Calculated properties

Within r2SCAN molecular dynamics, a struck N lattice atom in boron nitride (F-43m) (struck atom bonded to 4 B, 29.7 eV transferred, single event, 184 atoms per cell, 0 K, initial momentum ~3° off [100] and 52° off the direction to a bonded atom, N lying 3.6 Å downrange at a lateral offset of 0.2 Å) is found to have a primary knock-on atom (PKA) kinetic energy E_k at a simulation time of 26.95 fs of 1.31 eV, a primary knock-on atom (PKA) kinetic energy E_k at a simulation time of 39.63 fs of 0.20 eV, a primary knock-on atom (PKA) kinetic energy E_k at a simulation time of 58.65 fs of 0.06 eV, a primary knock-on atom (PKA) kinetic energy E_k at a simulation time of 87.87 fs of 0.03 eV and a primary knock-on atom (PKA) kinetic energy E_k at a simulation time of 131.21 fs of 0.35 eV.

the reactant adduct in the vapor-phase protolysis step TaClF4 + HCl → TaCl2F3 + HF (multiplicity = 1) was studied in ωB97M-V//ωB97X-D3(BJ) (remark: not checked against measurements), where its enthalpy relative to the separated reactants at 298 K equals -27.9 kJ/mol.

gaseous RuBr2(CO) (name: dibromo(carbonyl)ruthenium) was studied in binary-encounter-Bethe (BEB) theory on G0W0 levels//ωB97X-D3(BJ) (remark: not checked against measurements), where its total electron-impact ionization cross section at 70 eV equals 17.0 Å², its total electron-impact ionization cross section at 100 eV equals 16.3 Å², its total electron-impact ionization cross section at 200 eV equals 12.8 Å², its total electron-impact ionization cross section at 500 eV equals 7.53 Å² and its total electron-impact ionization cross section at 1000 eV equals 4.56 Å².

Within LAK ΔSCF on r2SCAN geometries, an O atom (bonded to 1 Hf at 1.97 Å and 2 Mo at 1.98 to 2.08 Å; 3.0 Å from the defect's centre; 1.3 Å outside the electrode's outer plane) at interstitial O (3.8 Å into the monoclinic HfO2(010) from the electrode's outer plane) in a stack of monoclinic HfO2(010) film with Mo(110) top and bottom electrodes and 5.6 × 10¹⁴ cm⁻² of extra oxygen (remark: atoms' shifts narrowly missed their lab check; one small model of the interface; includes a wider rearrangement of the stack; atoms move off their sites; the shift's zero is unsure by a few tenths of an eV) is found to have an O 1s binding energy minus its mean over atoms 3 to 5.5 Å from the metal in monoclinic HfO2(010) without the defect of -0.69 eV.

Cl in place of Si at the coincidence-lattice heterointerface of C54 TiSi2(001) and body-centred cubic Ta(110) (one solute per 1.18 nm² of interface, 6:15 commensurate surface cells, twist angle 10.7°, in-plane strains of 1.6% and 0.2% in Ta, axes chosen so that a < b < c) was studied in r2SCAN (remark: not checked against measurements; an idealized interface, with no sites tried inside the Ta; the conductor would break within itself first), where its ΔE_FS of a substitutional solute, bulk TiSi2 site to TiSi2 fracture surface (negative if bound) equals -3.50 eV.

The vacancy–gallium complex (v_O–Ga_Mg) in magnesium monoxide (Fm-3m) (charge 0, spin 1/2, about C4v symmetry, nucleus: O with 5 Mg at 2.03 to 2.11 Å and 1 Ga at 2.23 Å, 2.23 Å from the atom with the most spin, mean of 4 alike) was studied in HSE06, where its p-orbital spin population in the atom's PAW sphere equals 0.028 electrons.

Within r2SCAN+rVV10, an antipolar Pbca Hf0.5Zr0.5O2 (100) slab in vacuum (6 cation layers) (indexed with a = 10.0 Å, b = 5.2 Å, c = 5.1 Å, Hf and Zr on alternating planes, each surface with 1 × (2 Cl in place of one O) per 27 Å²) (remark: not checked against measurements; the k-mesh can miss a band edge) is found to have an electron affinity E_vac − E_C (bulk E_C, avg. of both faces) of 4.52 eV.

Within PBEsol, a free-standing 0.69 nm thick (100) film of Ni (Fm-3m) (4 atomic layers, 300 K, current along [011]) (remark: not checked against measurements) is found to have a G_ball/W (ΔE_F = -0.2 eV) of 15.3 G₀/nm, a G_ball/W (ΔE_F = -0.1 eV) of 16.5 G₀/nm, a G_ball/W (ΔE_F = +0.1 eV) of 13.7 G₀/nm and a G_ball/W (ΔE_F = +0.2 eV) of 13.0 G₀/nm.

Within HSE06, the antimony–aluminum complex (Sb_Si–Al_Si) in diamond cubic elemental silicon (Fd-3m) (energetically preferred configuration in each charge state) is found to have a formation energy relative to the unstrained crystal at -1.5% hydrostatic volume strain, defect charge 0 of 151 meV, a formation energy relative to the unstrained crystal at +1.5% hydrostatic volume strain, defect charge 0 of -147 meV, a change in defect formation energy at -2% biaxial strain in the (001) plane, most favorable orientation, charge state 0 of 248 meV, a change in defect formation energy at +2% biaxial strain in the (001) plane, most favorable orientation, charge state 0 of -251 meV, an E_form(ε = -1%) − E_form(ε = 0), uniaxial σ ∥ [110], q = 0, lowest-energy orientation of 54 meV and an E_form(ε = +1%) − E_form(ε = 0), uniaxial σ ∥ [110], q = 0, lowest-energy orientation of -62 meV.

Ag on Zn's site in ZnInGaO4 (R3m) (ordered model, charge +1, no free-carrier scattering, 1e20 defects/cm³) was studied in r2SCAN + T-matrix and Boltzmann transport (remark: this method missed its lab check on dopants that give free carriers; the defect's scattering is probably a little low; the real, disordered material conducts heat much less well), where its 300 K lattice thermal conductivity k_⊥c equals 20.1 W/(m·K) and its κ_L ∥ c at 300 K equals 14.7 W/(m·K).

Within rev-vdW-DF2, CH3CO adsorbed on Rh(111) precovered with 11.9 O per nm² (1.01 nm² cell) (remark: this method missed its lab check on clean surfaces) is found to have a ΔE_f (vs. CH4(g), H2O(g), H2(g)) of 2.22 eV and a ΔΔE_ads vs. clean surface (positive = weaker binding) of 0.80 eV.

Within r2SCAN-D4/SMD//B3LYP-D4, the aqueous-phase scission of the Si-O linkage by HF with H3O⁺ in the Si(OSiH3)2(CH3)-OSiH3 cluster representing a low-κ organosilicate dielectric (explicit solvation by 3 extra waters, 1 molar etchant in preassociated form, associative channel) (remark: this method missed its lab check) is found to have a G(reactant complex) − G(separated reactants) at 25 °C of 31.1 kJ/mol, a G_rel of the 1st TS (Si–F formation with 2-fold H transfer, 25 °C, separated reactants as reference) of 83.5 kJ/mol, a free energy of intermediate 1 (adduct) at 25 °C with respect to the separated reactants of 82.0 kJ/mol, a relative Gibbs energy of the adduct INT2 (25 °C, separated reactants as zero) of 61.3 kJ/mol and a relative Gibbs energy of the post-reaction complex (25 °C, separated reactants as zero) of 26.5 kJ/mol.

Within PBEsol ΔSCF on r2SCAN+rVV10 geometries, a Ti atom (in Cl3Ti; bonded to 3 Cl, and to 2 N of the surface) of the adsorbed product of the step TiCl4 → TiCl3* + Cl* on pristine AlN(10-10) (surface coverage 1.08 nm⁻²) (remark: not checked against measurements; the product may have lower forms; less sure, as electrons probably drifted into a level that the hole pulls down; less sure for a transition metal in a compound) is found to have a titanium 2p3/2 core-electron binding energy shift (ΔCEBE) from Ti bonded to 4 Cl in gaseous TiCl4 of -3.18 eV.

Within r2SCAN, interstitial H in amorphous In-Ga-Sn-Zn oxide (In:Ga:Sn:Zn = 2:1:1:2) (145-atom sample no. 3) (remark: a learned potential made the glass; not checked against measurements; the RPA puts such levels lower in energy) is found to have an E_CBM − ε(+1/-1) for the lowest-energy site at each q (hydride only at q = -1) of -0.87 eV and an energy of the conduction band minimum relative to the (+1/-1) transition level, between each charge state's most favourable site of -0.56 eV.

An O atom (bonded to 4 Zn at 1.92 to 2.04 Å) (the lower in coupling of 2 such) in amorphous In-Zn oxide (In:Zn = 1:5) (defect-free, quenched sample 3) was studied in LAK on r2SCAN geometries (remark: such values missed their lab check; a learned potential made the glass), where its ¹⁷O C_Q equals -2.12 MHz.

the 7-cation-layer free-standing (0001) slab of hexagonal wurtzite AlN (P63mc) (2×2 supercell, 3 × (OH⁻ on the +P face, H⁺ on the −P face), 1 In_Al per 33 Å² cell in the outermost −P cation layer) was studied in r2SCAN+rVV10 (remark: not checked against measurements; sensitive to the arrangement of H; the k-mesh can miss a band edge), where its ionization energy I at the face with positive polarization charge equals 5.37 eV, its IP (P⁻ surface) equals 3.49 eV, its electron affinity (positive polarization face) equals 2.87 eV, its electron affinity E_vac − E_C on the side with negative bound polarization charge equals 0.99 eV and its computed VBM–CBM gap (counting any surface states) equals 2.50 eV.

the elementary step CH3CCHCCH3* → CH3CCHCCH2* + H* at the Co/Si-terminated (110) surface of CoSi2 was studied in optB88-vdW//rev-vdW-DF2 (remark: not checked against measurements), where its energy change of the surface reaction, each species adsorbed on its own equals 0.39 eV.

Within r2SCAN, an O atom (bonded to 1 In and 2 Ga; 3.81 Å from the defect) at interstitial H (charge -1; as a hydroxyl; nearest metals In at 2.7 Å, In at 2.9 Å, Ga at 3.1 Å, Ga at 3.2 Å and In at 3.2 Å) in amorphous In-Ga-Zn oxide (In:Ga:Zn = 1:2:1) (remark: not checked against measurements; a learned potential made the glass; metals trap two of the electrons, and in HSE06 such forms are almost never as stable as charge +1; includes a lasting rearrangement of the glass; without the cell's charged background, about 0.2 eV higher per unit of positive charge; with the core hole its sign may differ) is found to have an O 1s BE shift (initial state only) vs. mean O BE of the defect-free film of 0.19 eV and an initial-state contribution to the O 1s binding energy shift, referenced to the same atom with no defect present of -0.09 eV.

Within r2SCAN, vacancy-compensated Er-doped Pca2₁ ZrO2, Er on 6.25% of cation sites and vacancies on 1.56% of O sites (coherent with the (001) plane of the polar phase at +2% biaxial strain, in its own most stable orientation, one SQS supercell (Zr30Er2O63)) (remark: not checked against measurements) is found to have a shortest pseudocubic lattice parameter of 5.031 angstrom, a second-longest pseudocubic lattice parameter of 5.188 angstrom and a longest pseudocubic axis of 5.400 angstrom.

Mg on Zr's site next to Y on Zr's site in monoclinic ZrO2 (P21/c) (charge 0, spin 1/2, about C1 symmetry, nucleus: Zr with 7 O at 2.11 to 2.28 Å, 3.12 Å from the atom with the most spin) was studied in r2SCAN on HSE06 geometries (remark: the isotropic part lacks core polarization; in a test radical the isotropic part was over 25% off the all-electron value), where its anisotropic component (A∥ − A_iso)/2 of the ⁹¹Zr hyperfine tensor equals -0.44 MHz.

the elementary step AlH3Cl* → AlH3* + Cl* on the Al/Cu-terminated θ-CuAl2(101) surface was studied in r2SCAN+rVV10//rev-vdW-DF2 (remark: the same calculation in rev-vdW-DF2 missed its lab check), where its forward barrier E_a,fwd, referenced to the adsorbed reactant equals 0.14 eV.

Within r2SCAN+rVV10, the reaction PH3(g) → PH2* + H* (dissociative adsorption) at two atoms of one trimer (bare As and bare As) on (2×2) reconstruction of clean InAs(111)B (1.92 nm² surface cell) (remark: not checked against measurements; other bonds change too) is found to have an energy change on going from the separated reactants to the product of 1.26 eV.

Within PBEsol on rescaled r2SCAN geometries, F at a vacancy trap on the W sublattice of tungsten hemicarbide (P-31m) (remark: not checked against measurements) is found to have a log10 of the vacancy concentration per host atom required to trap 50% of the F at 100 °C of -28.3, a log10 of the vacancy concentration per host atom required to trap 50% of the F at 400 °C of -15.7 and a log10 of the vacancy concentration per host atom required to trap 50% of the F at 800 °C of -9.9.

Within r2SCAN, an O atom (bonded to 1 In and 3 Zn; 3.48 Å from the defect) at interstitial H (charge +1; as a hydroxyl; nearest metals Zn at 2.5 Å, In at 2.6 Å, Zn at 2.6 Å, Zn at 2.6 Å and In at 3.0 Å) in amorphous indium zinc oxide with an atomic In:Zn ratio of 1:2 (remark: such values missed their lab check; a learned potential made the glass; includes a lasting rearrangement of the glass) is found to have a ¹⁷O C_Q of 2.86 MHz and an EFG asymmetry parameter η of 0.85.